{"formula": "C11H11CdNO5", "sg": "P-1", "xc": "r2SCAN+rVV10", "elastic constant C44 [GPa]": 13.9, "elastic constant C55 [GPa]": 21.8, "elastic constant C66 [GPa]": 6.5, "elastic constant C14 [GPa]": 1.3, "elastic constant C15 [GPa]": -15.4, "elastic constant C16 [GPa]": -3.6}
{"formula": "AgPdBaSb2", "sg": "P4/nmm, no. 129", "xc": "r2SCAN+rVV10", "elastic constant C11 [GPa]": 110, "elastic constant C12 [GPa]": 44.7, "elastic constant C13 [GPa]": 57.1, "elastic constant C33 [GPa]": 105, "elastic constant C44 [GPa]": 35.2, "elastic constant C66 [GPa]": 26.2}